Within HSE06, TaScCaBaO$_6$ (space group F$\bar{4}$3m) is found to have a mean atomic volume of 13.4 Å^3/atom. PbLiRbCl$_6$ (space group P312) was studied in PBEsol, where its mean atomic volume equals 30.4 Å^3/atom.